Computed values

Cs2CaClI3 (space group Immm), (100) face, 10.7 Å thick film
functional: WC
remark: doubtful: it includes the strain energy of another functional's geometry
γ_surf: 0.15 J/m²

TlNiGaF6 (space group P312), (11-20) surface, 10.4 Å film
functional: r2SCAN+rVV10
remark: doubtful: it includes the strain energy of another functional's geometry
γ_surf: 0.62 J/m²

Heusler HfPd2Sn (space group Fm-3m), (110) surface, 11.5 Å film
functional: DFT-PBEsol
γ_surf: 1.48 J/m²

KNaLaNbO5 (space group P4/nmm), (100) face, 11.5 Å thick film
functional: DFT-HSE06
γ_surf: 0.78 J/m²

RhCu (space group I4_1/amd), (110) face, 11.7 Å thick film
functional: DFT-r2SCAN
γ_surf: 2.16 J/m²

Hg2SeTe (space group Pmn2_1), (100) face, 13.4 Å thick film
functional: PBEsol+D3
remark: doubtful: it includes the strain energy of another functional's geometry
γ_surf: 0.38 J/m²

Sc5AuCu4 (space group P4/mmm), (101) surface, 12.7 Å film
functional: PET-OMAD-S (machine-learned potential)
γ_surf: 1.62 J/m²

Hf3GaN (space group Cmcm), (110) face, 6.4 Å thick film
functional: HISS
remark: doubtful: it includes the strain energy of another functional's geometry
γ_surf: 2.36 J/m²

CaAu3Zn3 (space group P63/m), (0001) surface, 6.3 Å film
functional: PET-OMat-S (machine-learned potential)
γ_surf: 0.71 J/m²

W6Mo (space group Fmmm), (001) face, 15.6 Å thick film
functional: DFT-r2SCAN
γ_surf: 3.55 J/m²

Sc5RuPd4 (space group P4/mmm), (110) surface, 4.6 Å film
functional: DFT-r2SCAN
γ_surf: 1.42 J/m²

Y2SnC (space group P6_3/mmc), (11-20) face, 5.4 Å thick film
functional: DFT (LDA)
remark: doubtful: it includes the strain energy of another functional's geometry
γ_surf: 1.39 J/m²